Simulation summary

Formula; Symmetry; Theory; Result
CsCl-type barium selenide; -; PBEsol; conduction-band effective mass 0.30 m₀
Li2ZnSi; F-43m; CAM-B3LYP; computed energy band gap 2.97 eV